DFT results

Gd2Si2O7 [C2/m] was studied in BEEF-vdW, where its maximum site-projected spin moment equals 6.761 μB.
tetragonal Sr2IrN2 [I4/mmm] was studied in r2SCAN, where its formation enthalpy equals -0.71 eV per atom.
the tetragonal InAl4PSb4 (100) surface [I-4] (19.2 Å thick layer) was studied in PBEsol, where its calculated lowest direct bandgap equals 0.771 eV.
A neutral Co vacancy (next to 4 Co and 8 Ni) in Co2Ni3Cu2 [I4mm] (35-atom cell) was studied in r2SCAN, where its average outward displacement of the defect's nearest neighbors equals -0.034 Å and its largest displacement magnitude among host-lattice atoms equals 0.062 Å.
Rhodium on the iron site in orthorhombic FeB (iron monoboride) [Cmcm] (1-in-12 replacement) was studied in rMS-RPBEl, where its density of states within about 0.4 eV of the Fermi energy equals 0.599 states/eV per atom, its electron spin polarization in an energy window around E_F equals -38.85 %, its net spin magnetic moment per cell equals 14.77 μB and its maximum site-projected spin moment equals 1.716 μB.
A neutral Li interstitial in CsClF6 [R-3] (24-atom cell) was studied in r²SCAN+D3(BJ)-ATM, where its net spin magnetic moment per cell equals 1 μB and its maximum site-projected spin moment equals 0.440 μB.
Within LAK, the neutral oxygen vacancy (site 1 of 3) in orthorhombic MgO (magnesium monoxide) [Ibam] (Mg-rich case, periodic cell with 48 atoms) (remark: doubtful: it includes the strain energy of another functional's geometry) is found to have a ΔE_f of 1.13 eV.
Within HSE06, the rhombohedral LuLaO2 (11-20) surface [R-3m] (10.1 Å thick layer) is found to have a calculated electronic band gap of 0.00 eV.